Simulation summary

cluster of 5 Fe atoms on Mo(110), lowest heaped or upright form; r2SCAN+rVV10; shortest Fe-Fe distance within the cluster: 2.31 Å; shortest distance to a surface Mo atom: 2.45 Å; net Bader charge on the cluster: -0.12 e; net Hirshfeld spin moment on the cluster: 14.8 μB; adhesion energy against the free cluster frozen in this shape (positive if bound): 11.27 eV
single F atom on free-standing graphene, divacancy with 4 rim C → O substitutions; HSE06-D3(BJ) on r2SCAN+rVV10 geometries (remark: barely checked against measurements); binding energy (at its deepest site, against the free atom, positive if bound): 2.90 eV; energy relative to ½ F2 (at its deepest site): -2.14 eV; energy relative to an adatom on the pristine sheet (at its deepest site): -1.65 eV